Simulation summary

Crystal, Symmetry, Functional, Result
NiSi3P2, No. 1, DFT (r2SCAN), average Bader volume of Ni 13.4 Å3; average Bader volume of Si 12.4 Å3; average Bader volume of P 21.7 Å3
HgIF, No. 11, r²SCAN+rVV10, average Bader volume of Hg 21.6 Å3; average Bader volume of I 41.9 Å3; average Bader volume of F 13.1 Å3
Y2PtGe2, C2/m, DFT (r2SCAN), average Bader volume of Y 16.0 Å3; average Bader volume of Pt 25.6 Å3; average Bader volume of Ge 23.4 Å3
sanguite (KCuCl3), P21/c, r²SCAN+U, average Bader volume of K 20.8 Å3; average Bader volume of Cu 11.6 Å3; average Bader volume of Cl 29.5 Å3
C10H12F6O6, P21, r²SCAN+rVV10, average Bader volume of C 6.0 Å3; average Bader volume of H 5.3 Å3; average Bader volume of O 14.9 Å3; average Bader volume of F 14.8 Å3
LaNi4P12, No. 204, DFT (r2SCAN), average Bader volume of La 18.9 Å3; average Bader volume of Ni 10.7 Å3; average Bader volume of P 15.5 Å3
SrAu3Bi3, No. 176, r²SCAN+rVV10, average Bader volume of Sr 18.9 Å3; average Bader volume of Au 25.9 Å3; average Bader volume of Bi 30.4 Å3
Sc4CO3, No. 221, DFT (r2SCAN), average Bader volume of Sc 9.3 Å3; average Bader volume of C 16.5 Å3; average Bader volume of O 12.4 Å3